First-principles data

[vdW-DF2] CHf₄N₃(10-10) slab [P-3m1, no. 164], t_film = 10.9 Å: WF = 3.98 eV
[r2SCAN+rVV10] In₅Ti₂(100) slab [P4/mbm, no. 127], t_film = 5.0 Å: WF = 3.98 eV
[r2SCAN] AuIn₄Pd(101) slab [P4/mmm, no. 123], t_film = 3.7 Å (remark: doubtful): WF = 4.03 eV
[PBEsol] LaPdGe2 [Cmcm], (001) surface, 6.6 Å film: WF = 3.89 eV
[HSE06] TiW2 [I4/mmm], (100) surface, 11.0 Å film: WF = 3.89 eV
[GAM] NbO₄V(001) slab [C2/m, no. 12], t_film = 12.5 Å: WF = 4.16 eV
[LDA] AgF₁₂P₂, two-dimensional crystal: WF = 9.96 eV
[rev-vdW-DF2] Au₂CuSn₄(001) slab [C2/m, no. 12], t_film = 11.7 Å: WF = 4.46 eV